Computed values

Task: estimate the DFT-LDA result for single-layer α-In2Se3-structured Ga2S2Se with atomic planes S/Ga/S/Ga/Se from the bottom up (fixed-lattice homogeneous switching, polar form whose fourfold metal lies below) (remark: not checked against measurements).
Answer: forward switching barrier from the polar form 133.11 meV per 5-atom cell and polarisation back-switching barrier from the reversed form 101.92 meV per 5-atom cell

Task: estimate the r2SCAN meta-GGA result for a single quintuple layer of AlInSe3 in the α-In2Se3 type with Se-Al-Se-In-Se atomic sheets from the bottom (fixed-lattice homogeneous switching, polar form whose fourfold metal lies below) (remark: not checked against measurements).
Answer: forward switching barrier from the polar form 279.25 meV per 5-atom cell and polarisation back-switching barrier from the reversed form 79.83 meV per 5-atom cell

Q: What does r2SCAN+rVV10 give for α-In2Se3-prototype monolayer AlInSSe2 (top to bottom Se-In-S-Al-Se) (fixed-lattice homogeneous switching, polar form whose fourfold metal lies below) (remark: not checked against measurements)?
A: The forward switching barrier from the polar form is 418.63 meV per 5-atom cell and the polarisation back-switching barrier from the reversed form is 52.37 meV per 5-atom cell.